- the reaction Ir(MeCp)(chd)* → Ir(cyclo[C(CH2)CHCHCHCH])(chd)* + H* on Ir(211) precovered with 7.7 CO per nm², 1.82 nm² cell, chd: 1,3-cyclohexadiene: harmonic transition-state theory on r2SCAN+rVV10//rev-vdW-DF2 (remark: the same calculation in rev-vdW-DF2 missed its lab check on clean surfaces' barriers; an adsorbate's ring lies on the surface, and has nearly left its metal; may be too fast, as any rise to the separated fragments isn't counted) 200 °C forward rate constant, log10(k/s⁻¹) 9.1, 300 °C forward rate constant, log10(k/s⁻¹) 9.7, 400 °C forward rate constant, log10(k/s⁻¹) 10.1